Computed values

r2SCAN with half a core hole predicts that an O atom (neighbours Zn at 1.95 Å (which has 4 O), Zn at 2.03 Å (4 O), In at 2.06 Å (6 O), Zn at 2.26 Å (5 O)) in amorphous indium zinc oxide with an atomic In:Zn ratio of 1:2 (defect-free quenched configuration #7, spectral broadening 1 eV, measured ZnO peak used as the energy calibration standard) (remark: such values missed their lab check; a learned potential made the glass) has an onset of the O K-edge absorption (where the cross-section reaches 0.25 Mb) of 531.18 eV, a centroid of the O K-edge absorption (over 528 to 548 eV) of 538.77 eV, a peak energy of the O K-edge absorption (1st of 4 peaks) of 533.3 eV, a peak energy of the O K-edge absorption (2nd of 4 peaks) of 535.0 eV, a peak energy of the O K-edge absorption (3rd of 4 peaks) of 541.8 eV and a peak energy of the O K-edge absorption (4th of 4 peaks) of 546.2 eV.